C6H8Al2O4 (P-1), +2% uniaxial strain along [001] by B1WC -> theoretical smallest valence-to-conduction band gap at the same k-point 4.479 eV
Cd5BeS3Te3 (Cm) by PBEsol -> theoretical smallest valence-to-conduction band gap at the same k-point 0.762 eV